Computed values

When CaMg2Ir [Cmcm] (biaxial ε_∥ = +0.5%, (001) plane) is calculated with PET-OMAD-S (machine-learned potential), the energy relative to the unstrained cell is 0.058 meV/atom and the mean in-plane stress, positive in tension is 0.161 GPa.

When SnS2 [R-3m] (+2.4% uniaxial strain along [1-100], other dimensions held) is calculated with rev-vdW-DF2, the energy relative to the unstrained cell is 4.566 meV/atom and the uniaxial stress, positive in tension is 2.679 GPa.